{"compound": "AlPtBa₂", "space_group": "R3m, rhombohedral", "method": "PBEsol", "cell volume per atom [Å³ per atom]": 36.8}
{"compound": "AgNaC₂", "space_group": "P4/mmm, tetragonal", "method": "PBEsol", "cell volume per atom [Å³ per atom]": 18.0}
{"compound": "Co₂Ge", "space_group": "Pnma, orthorhombic", "method": "PBEsol", "cell volume per atom [Å³ per atom]": 11.1}
{"compound": "AlGaInScAs₄", "space_group": "Pm, monoclinic", "method": "PBEsol", "cell volume per atom [Å³ per atom]": 25.4}